MgO (space group Fm-3m), F on O's site next to interstitial H, charge +1, spin 1/2, about C3v symmetry, nucleus: H with 4 Mg at 1.89 to 2.00 Å, 3 O at 1.92 to 1.93 Å and 1 F at 1.98 Å, part of the defect and with the most spin
functional: HSE06
remark: this charge is never the stable one
isotropic ¹H HFCC a_iso: 1140 MHz
axial component b of the ¹H hyperfine tensor (with A∥ = a + 2b): 0.74 MHz
local spin population from Voronoi analysis: 0.510 electrons
atomic s spin population ρ_s (PAW sphere): 0.294 electrons
N_p↑ − N_p↓ in the atom's PAW sphere: 0.001 electrons

C-type Y2O3, Zr(Y)–H(i) pair, charge -1, spin 1/2, on the Y site with 6 O at a mean 2.28 Å, about C1 symmetry, nucleus: H with 4 Y at 2.28 to 2.35 Å and 5 O at 2.53 to 2.60 Å, part of the defect, 4.43 Å from the atom with the most spin
functional: r²SCAN on HSE06 geometries
isotropic ¹H HFCC a_iso: -0.02 MHz
axial component b of the ¹H hyperfine tensor (with A∥ = a + 2b): 0.53 MHz
local spin population from Voronoi analysis: 0.000 electrons

β-Ga2O3, Zn(Ga)–H(i) pair, charge +1, spin 1/2, on the Ga site with 4 O at a mean 1.84 Å, about C1 symmetry, nucleus: H with 1 O at 1.02 Å, part of the defect, 3.27 Å from the atom with the most spin
functional: r²SCAN on HSE06 geometries
isotropic ¹H HFCC a_iso: 0.01 MHz
axial component b of the ¹H hyperfine tensor (with A∥ = a + 2b): 1.57 MHz
local spin population from Voronoi analysis: 0.000 electrons

alpha-Al2O3 (space group R-3c, no. 167), Zr(Al)–H(i) pair, charge -1, spin 1/2, about C1 symmetry, nucleus: H with 1 Al at 1.68 Å and 1 Zr at 1.77 Å, part of the defect, 1.77 Å from the atom with the most spin
functional: r²SCAN on HSE06 geometries
isotropic ¹H HFCC a_iso: -20.8 MHz
axial component b of the ¹H hyperfine tensor (with A∥ = a + 2b): 7.15 MHz
local spin population from Voronoi analysis: 0.052 electrons